At the r2SCAN level, the Ba$_3$Nb$_2$O$_7$(0 0 1) surface in #139 shows a surface energy of 0.5 J/m2. According to PBEsol, the Li$_5$Zr$_6$PtCu$_{24}$(1 1 0) surface in #115 has a surface energy of 1.6 J/m2. According to r2SCAN, the TiW$_4$C$_5$(10$\bar{1}$1) surface in #194 has a surface energy of 3.6 J/m2. According to r2SCAN+rVV10, the Ca$_4$Mg$_2$Sb$_2$S$_3$(01$\bar{1}$4) surface in #164 (remark: may be polar) has a surface energy of 0.7 J/m2. According to r2SCAN, the RbZnP(11$\bar{2}$4) surface in #194 has a surface energy of 0.4 J/m2. At the r2SCAN+rVV10 level, the CuGeAsTe(11$\bar{2}$6) surface in #160 shows a surface energy of 0.6 J/m2. At the r2SCAN level, the (213) surface of YHf2Re6 in I41/amd shows a surface energy of 2.8 J/m2. At the r2SCAN level, the YCu$_3$Au$_2$(01$\bar{1}$5) surface in #160 shows a surface energy of 1.4 J/m2.